Computed values

[r²SCAN] low-density a-InGaZnO₄ (ρ = 5.24 g/cm³), In atom (neighbours O at 2.05, 2.10, 2.11, 2.13 and 2.14 Å; nearest metal In at 3.19 Å; 3.24 Å from the defect) at interstitial H (charge 0; as H on metal; nearest metals Zn at 1.8 Å, Ga at 3.1 Å, Zn at 3.2 Å, In at 3.2 Å and In at 3.3 Å) (remark: a learned potential made the glass; this method's Ga and In couplings were 30 to 70% too small in two measured radicals; the isotropic part lacks core polarization; this form is never the stable one in HSE06): A_iso(¹¹⁵In) = -32.4 MHz, principal hyperfine parameter Aii of ¹¹⁵In (smallest in magnitude) = -30.6 MHz, principal ¹¹⁵In hyperfine coupling constant of intermediate magnitude = -32.1 MHz, largest-magnitude principal value of the ¹¹⁵In hyperfine tensor = -34.5 MHz